DFT results

At the DFT-r2SCAN level, Cu3Sn (space group P63/mmc) (r2SCAN structure) shows a ballistic conductance per unit area across the (0001) plane of 0.718 ×10¹⁵ S/m², a ballistic conductance per unit area across the (101̄0) plane of 0.741 ×10¹⁵ S/m², a ballistic conductance per unit area across the (112̄0) plane of 0.761 ×10¹⁵ S/m² and a ballistic conductance per unit area across the (101̄1) plane of 0.771 ×10¹⁵ S/m². At the DFT-PBEsol level, Ni₂SrAs₂ (space group I4/mmm) (geometry optimized at the r²SCAN level) shows a ballistic conductance per unit area across the (001) plane of 0.434 ×10¹⁵ S/m², a ballistic conductance per unit area across the (100) plane of 0.718 ×10¹⁵ S/m², a ballistic conductance per unit area across the (110) plane of 0.713 ×10¹⁵ S/m², a ballistic conductance per unit area across the (101) plane of 0.695 ×10¹⁵ S/m² and a ballistic conductance per unit area across the (111) plane of 0.701 ×10¹⁵ S/m². At the DFT-PBEsol level, Pt₃Sc₂Si₂ (space group Pbam) (r²SCAN meta-GGA geometry, axes labelled b, a, c from longest to shortest) shows a ballistic conductance per unit area across the (111) plane of 0.164 ×10¹⁵ S/m². According to TASK, Os₂LuSi₂ (space group I4/mmm) (remark: not checked against measurements) has a ballistic conductance per unit area across the (001) plane of 0.674 ×10¹⁵ S/m², a ballistic conductance per unit area across the (100) plane of 0.601 ×10¹⁵ S/m², a ballistic conductance per unit area across the (110) plane of 0.570 ×10¹⁵ S/m², a ballistic conductance per unit area across the (101) plane of 0.622 ×10¹⁵ S/m², a ballistic conductance per unit area across the (111) plane of 0.577 ×10¹⁵ S/m² and a ⟨G/A⟩ in the ballistic limit, averaged over all plane normals of 0.630 ×10¹⁵ S/m². At the LAK level, RuTiSi (space group Ima2) (r²SCAN meta-GGA geometry, axes labelled b, a, c from longest to shortest) shows a ballistic conductance per unit area across the (001) plane of 0.147 ×10¹⁵ S/m², a ballistic conductance per unit area across the (100) plane of 0.299 ×10¹⁵ S/m², a ballistic conductance per unit area across the (010) plane of 0.117 ×10¹⁵ S/m², a ballistic conductance per unit area across the (110) plane of 0.274 ×10¹⁵ S/m², a ballistic conductance per unit area across the (101) plane of 0.236 ×10¹⁵ S/m² and a ballistic conductance per unit area across the (011) plane of 0.151 ×10¹⁵ S/m². At the DFT-PBEsol level, La2Ni2In (space group P4/mbm) (r2SCAN structure) shows a ballistic conductance per unit area across the (001) plane of 0.495 ×10¹⁵ S/m², a ballistic conductance per unit area across the (100) plane of 0.417 ×10¹⁵ S/m², a ballistic conductance per unit area across the (110) plane of 0.425 ×10¹⁵ S/m², a ballistic conductance per unit area across the (101) plane of 0.499 ×10¹⁵ S/m² and a ballistic conductance per unit area across the (111) plane of 0.497 ×10¹⁵ S/m². At the DFT-PBEsol level, Sn₆Ru₄Y (space group I4̄2m) (geometry optimized at the r²SCAN level) shows a ballistic conductance per unit area across the (001) plane of 0.200 ×10¹⁵ S/m², a ballistic conductance per unit area across the (100) plane of 0.184 ×10¹⁵ S/m², a ballistic conductance per unit area across the (110) plane of 0.177 ×10¹⁵ S/m², a ballistic conductance per unit area across the (101) plane of 0.194 ×10¹⁵ S/m² and a ballistic conductance per unit area across the (111) plane of 0.189 ×10¹⁵ S/m². According to DFT-r2SCAN, 3R-Ta2CS2 (space group R-3m) (r2SCAN structure) (remark: without dispersion, so weakly bound layers or chains may lie too far apart) has a ballistic conductance per unit area across the (0001) plane of 0.0935 ×10¹⁵ S/m², a ballistic conductance per unit area across the (101̄0) plane of 0.475 ×10¹⁵ S/m², a ballistic conductance per unit area across the (112̄0) plane of 0.480 ×10¹⁵ S/m² and a ballistic conductance per unit area across the (101̄1) plane of 0.474 ×10¹⁵ S/m². According to LAK, BaMgGe (space group P4/nmm) (r2SCAN structure) (remark: its Fermi surface is small, so slight doping could change this greatly) has a ballistic conductance per unit area across the (001) plane of 0.0313 ×10¹⁵ S/m², a ballistic conductance per unit area across the (100) plane of 0.0524 ×10¹⁵ S/m², a ballistic conductance per unit area across the (110) plane of 0.0500 ×10¹⁵ S/m², a ballistic conductance per unit area across the (101) plane of 0.0472 ×10¹⁵ S/m² and a ballistic conductance per unit area across the (111) plane of 0.0482 ×10¹⁵ S/m². At the DFT-r2SCAN level, Ir₂Si (space group Pnma) (r²SCAN geometry, b < a < c setting) shows a ballistic conductance per unit area across the (111) plane of 0.443 ×10¹⁵ S/m². At the r2SCAN + spin-orbit coupling level, MnP-type MoAs (space group Pnma) (r²SCAN geometry, b < a < c setting) shows a ballistic conductance per unit area across the (001) plane of 0.304 ×10¹⁵ S/m², a ballistic conductance per unit area across the (100) plane of 0.442 ×10¹⁵ S/m², a ballistic conductance per unit area across the (010) plane of 0.404 ×10¹⁵ S/m², a ballistic conductance per unit area across the (110) plane of 0.416 ×10¹⁵ S/m², a ballistic conductance per unit area across the (101) plane of 0.386 ×10¹⁵ S/m² and a ballistic conductance per unit area across the (011) plane of 0.390 ×10¹⁵ S/m². At the r2SCAN + spin-orbit coupling level, Mg2Ni3Si (space group R-3m) (remark: not checked against measurements) shows a ballistic conductance per unit area across the (0001) plane of 0.664 ×10¹⁵ S/m², a ballistic conductance per unit area across the (101̄0) plane of 0.338 ×10¹⁵ S/m², a ballistic conductance per unit area across the (112̄0) plane of 0.331 ×10¹⁵ S/m², a ballistic conductance per unit area across the (101̄1) plane of 0.355 ×10¹⁵ S/m² and a ⟨G/A⟩ in the ballistic limit, averaged over all plane normals of 0.453 ×10¹⁵ S/m². According to r2SCAN + spin-orbit coupling, GaCu₂Sr (space group R3̄m) (remark: not checked against measurements) has a ballistic conductance per unit area across the (0001) plane of 0.234 ×10¹⁵ S/m², a ballistic conductance per unit area across the (101̄0) plane of 0.739 ×10¹⁵ S/m², a ballistic conductance per unit area across the (112̄0) plane of 0.725 ×10¹⁵ S/m², a ballistic conductance per unit area across the (101̄1) plane of 0.722 ×10¹⁵ S/m² and a ⟨G/A⟩ in the ballistic limit, averaged over all plane normals of 0.609 ×10¹⁵ S/m². According to r2SCAN + spin-orbit coupling, LuNiGa2 (space group Cmcm) (r2SCAN structure, axes a < c < b) has a ballistic conductance per unit area across the (001) plane of 0.347 ×10¹⁵ S/m², a ballistic conductance per unit area across the (100) plane of 0.558 ×10¹⁵ S/m², a ballistic conductance per unit area across the (010) plane of 0.370 ×10¹⁵ S/m², a ballistic conductance per unit area across the (110) plane of 0.540 ×10¹⁵ S/m², a ballistic conductance per unit area across the (101) plane of 0.522 ×10¹⁵ S/m² and a ballistic conductance per unit area across the (011) plane of 0.400 ×10¹⁵ S/m². According to DFT-r2SCAN, Cu₂YSi₂ (space group I4/mmm) (remark: not checked against measurements) has a ballistic conductance per unit area across the (001) plane of 0.483 ×10¹⁵ S/m², a ballistic conductance per unit area across the (100) plane of 0.460 ×10¹⁵ S/m², a ballistic conductance per unit area across the (110) plane of 0.434 ×10¹⁵ S/m², a ballistic conductance per unit area across the (101) plane of 0.467 ×10¹⁵ S/m², a ballistic conductance per unit area across the (111) plane of 0.441 ×10¹⁵ S/m² and a ⟨G/A⟩ in the ballistic limit, averaged over all plane normals of 0.469 ×10¹⁵ S/m². At the DFT-r2SCAN level, InLa₂Ge₂ (space group P4/mbm) (geometry optimized at the r²SCAN level) shows a ballistic conductance per unit area across the (001) plane of 0.416 ×10¹⁵ S/m², a ballistic conductance per unit area across the (100) plane of 0.251 ×10¹⁵ S/m², a ballistic conductance per unit area across the (110) plane of 0.242 ×10¹⁵ S/m², a ballistic conductance per unit area across the (101) plane of 0.393 ×10¹⁵ S/m² and a ballistic conductance per unit area across the (111) plane of 0.373 ×10¹⁵ S/m². According to DFT-HSE06, W₂N (space group I4₁/amd) (remark: not checked against measurements; the lattice has imaginary phonons at 295 K in one or more functionals) has a ballistic conductance per unit area across the (001) plane of 0.712 ×10¹⁵ S/m², a ballistic conductance per unit area across the (100) plane of 0.865 ×10¹⁵ S/m², a ballistic conductance per unit area across the (110) plane of 0.860 ×10¹⁵ S/m², a ballistic conductance per unit area across the (101) plane of 0.855 ×10¹⁵ S/m², a ballistic conductance per unit area across the (111) plane of 0.858 ×10¹⁵ S/m² and a ⟨G/A⟩ in the ballistic limit, averaged over all plane normals of 0.836 ×10¹⁵ S/m². According to DFT-PBEsol, NiB (space group Cmcm) (r²SCAN geometry, a < c < b setting) has a ballistic conductance per unit area across the (111) plane of 0.667 ×10¹⁵ S/m². At the LAK level, Al₂Sr₃Si₂ (space group Immm) (relaxed using the r2SCAN functional, a the shortest axis and c the longest) shows a ballistic conductance per unit area across the (111) plane of 0.219 ×10¹⁵ S/m². At the LAK level, Zn₅Sr (space group Pnma) (r2SCAN-optimized geometry with lattice parameters b < c < a) shows a ballistic conductance per unit area across the (111) plane of 0.378 ×10¹⁵ S/m². At the r2SCAN + spin-orbit coupling level, OsO2 (space group Pa-3) (r2SCAN structure) shows a ballistic conductance per unit area across the (001) plane of 0.302 ×10¹⁵ S/m², a ballistic conductance per unit area across the (110) plane of 0.317 ×10¹⁵ S/m² and a ballistic conductance per unit area across the (111) plane of 0.314 ×10¹⁵ S/m². At the TASK level, h-TiAl₂ (with b the longer of the a and b axes) (remark: not checked against measurements) shows a ballistic conductance per unit area across the (111) plane of 0.416 ×10¹⁵ S/m² and a ⟨G/A⟩ in the ballistic limit, averaged over all plane normals of 0.399 ×10¹⁵ S/m². At the DFT-PBEsol level, PdYSi (space group Pmmn) (r²SCAN geometry, a < c < b setting) shows a ballistic conductance per unit area across the (001) plane of 0.201 ×10¹⁵ S/m², a ballistic conductance per unit area across the (100) plane of 0.382 ×10¹⁵ S/m², a ballistic conductance per unit area across the (010) plane of 0.295 ×10¹⁵ S/m², a ballistic conductance per unit area across the (110) plane of 0.369 ×10¹⁵ S/m², a ballistic conductance per unit area across the (101) plane of 0.346 ×10¹⁵ S/m² and a ballistic conductance per unit area across the (011) plane of 0.243 ×10¹⁵ S/m². According to RPBE, AlZr₂ (space group I4/mcm) (remark: not checked against measurements) has a ballistic conductance per unit area across the (001) plane of 0.678 ×10¹⁵ S/m², a ballistic conductance per unit area across the (100) plane of 0.514 ×10¹⁵ S/m², a ballistic conductance per unit area across the (110) plane of 0.515 ×10¹⁵ S/m², a ballistic conductance per unit area across the (101) plane of 0.671 ×10¹⁵ S/m², a ballistic conductance per unit area across the (111) plane of 0.642 ×10¹⁵ S/m² and a ⟨G/A⟩ in the ballistic limit, averaged over all plane normals of 0.602 ×10¹⁵ S/m².